H–Si(100)(2×1) with one Si–H bond per dimer atom, band of the antisymmetric C-H stretch of CH2 bonded to two C (one mode per cell) at the reacting site after the step Si-H* + Ru(EtCp)(dmpd) → Si-Ru(EtCp)* + Hdmpd (dmpd = 2,4-dimethylpentadienyl), simulation cell of 1.2 nm² / r²SCAN+rVV10 (remark: the product may have lower forms) / average length of the stretching bonds 1.097 Å / axial component of the bond's Cartesian interatomic force constant 28.6 eV/Å²
α-cristobalite SiO2(101) slab bearing 4.9 single silanols (≡Si-OH) per square nanometer of surface, band of the O-H stretch of weakly hydrogen-bonded OH bonded to Si (the higher in wavenumber of 2 such; 2 modes per cell) at the reacting site before the step O-H* + SiMe2(NMe2)2 → O-SiMe2(NMe2)* + HNMe2, simulation cell of 1.6 nm² / r²SCAN+rVV10 / average length of the stretching bonds 0.964 Å / axial component of the bond's Cartesian interatomic force constant 48.9 eV/Å² / H-bond contact distance between H and O 2.55 Å
p(2×2)-O on Ru(0001) at a quarter monolayer in hcp hollows, band of the C-H stretch of CH3 bonded to N (the highest in wavenumber of 4 such; one mode per cell) at the reacting site after the step Hf(NMe2)4 → Hf(NMe2)3* + NMe2*, simulation cell of 1.0 nm² / PBEsol (remark: the product may have lower forms) / average length of the stretching bonds 1.103 Å
amorphous InGaZnO4 with a surface OH density of 6.9 nm⁻², band of the O-H stretch of weakly hydrogen-bonded OH bonded to Ga (one mode per cell) at the reacting site before the step O-H* + MoO2Cl2 → O-MoO2Cl* + HCl, simulation cell of 1.2 nm² / r²SCAN+rVV10 (remark: one small patch, and a learned potential made the glass) / average length of the stretching bonds 0.969 Å / axial component of the bond's Cartesian interatomic force constant 47.1 eV/Å² / H-bond contact distance between H and O 2.21 Å
β-Si3N4(0001) with 6.0 OH and 6.0 NH per nm², band of the Si-O stretch of O bonded to Hf and Si (one mode per cell) at the reacting site after the step O-H* + Hf(NMe2)4 → O-Hf(NMe2)3* + HNMe2, 1.5 nm² cell / rev-vdW-DF2 (remark: the product may have lower forms) / average length of the stretching bonds 1.624 Å
(0001)-oriented hexagonal La2O3 with a hydroxylated surface (OH coverage: 10.0 nm⁻²), band of the Hf-O stretch of OH bonded to Hf and La (one mode per cell) at the reacting site after the step O-HfCl3* + H2O → O-HfCl2(OH)* + HCl (earlier: HfCl4 binds at O-H and loses Cl as HCl), simulation cell of 1.2 nm² / PBEsol (remark: one of several forms of this termination; the product may have lower forms) / average length of the stretching bonds 2.060 Å
fully passivated Ge(100)-2×1 with one SH on each dimer atom along one side of the row and one H on each along the other, band of the Ge-S stretch of SH bonded to Ge (one mode per cell) at the reacting site after the step S-H* + MoO2Cl2 → S-MoO2Cl* + HCl, simulation cell of 1.3 nm² / r²SCAN+rVV10 (remark: the product may have lower forms) / average length of the stretching bonds 2.236 Å / axial component of the bond's Cartesian interatomic force constant 10.7 eV/Å²
hydroxylated α-Al2O3(0001), with 15.3 bridging OH per nm², band of the O-H stretch of hydrogen-bonded OH bonded to two Al (the 3rd highest in wavenumber of 4 such; one mode per cell) at the reacting site after the step O-H* + (O)2HfCl2* → (O)3HfCl* + HCl (earlier: HfCl4 binds at O-H and loses Cl as HCl, then the grafted group loses Cl as HCl to another O-H), 1.4 nm² cell / PBEsol (remark: the product may have lower forms) / average length of the stretching bonds 0.978 Å
clean Mo(110), band of the O-C stretch of CH3 bonded to O (one mode per cell) at the reacting site before the step OMe* → H2C=O* + H* (earlier: OMe is adsorbed alone), simulation cell of 1.1 nm² / PBEsol / average length of the stretching bonds 1.436 Å
H-terminated Si0.5Ge0.5(100)-(2×1) (one H per dimer atom), band of the C-C stretch of CH3 bonded to C (mixed with the N-C stretch of CH2 bonded to C and N; the lower in wavenumber of 2 such; 2 modes per cell) at the reacting site after the step Si-H* + Hf(NEtMe)4 → Si-Hf(NEtMe)3* + HNEtMe, simulation cell of 1.2 nm² / rev-vdW-DF2 (remark: one random arrangement of the alloy; the product may have lower forms) / average length of the stretching bonds 1.531 Å
wurtzite-phase ZnO(10-10), clean, band of the Hf-Cl stretch of Cl bonded to Hf (mixed with the antisymmetric Zn-O stretch of O bonded to Hf and three Zn; one mode per cell) at the reacting site after the step HfCl4 → HfCl3* + Cl*, simulation cell of 1.3 nm² / PBEsol (remark: the product may have lower forms) / average length of the stretching bonds 2.315 Å
hydroxyl-terminated MgO(111) (bridging OH, 13.1 nm⁻²), band of the symmetric Hf-N stretch of N bonded to two C and Hf (one mode per cell) at the reacting site after the step O-H* + Hf(NMe2)4 → O-Hf(NMe2)3* + HNMe2, simulation cell of 0.9 nm² / rev-vdW-DF2 (remark: the product may have lower forms) / average length of the stretching bonds 2.133 Å
bare Ir(111), band of the symmetric Ir-Si stretch of Si bonded to two C and two Ir (mixed with the skeletal bend at Si bonded to two C and two Ir; one mode per cell) at the reacting site after the step SiMe3* → SiMe2* + Me* (earlier: SiMe3(NMe2) dissociates at its bond to NMe2), 1.0 nm² cell / r²SCAN+rVV10 (remark: the product may have lower forms) / average length of the stretching bonds 2.372 Å / axial component of the bond's Cartesian interatomic force constant 7.1 eV/Å² / contribution of the assigned motion to the band 46 %
hydroxylated monoclinic HfO2(-111) slab carrying 2.3 bridging and 2.3 terminal OH groups per square nanometer, band of the Hf-O stretch of OH bonded to Hf (mixed with the torsion of OH bonded to Hf; one mode per cell) at the reacting site before the step O-H* + AlMe3 → O-AlMe2* + CH4, simulation cell of 1.3 nm² / PBEsol / average length of the stretching bonds 2.049 Å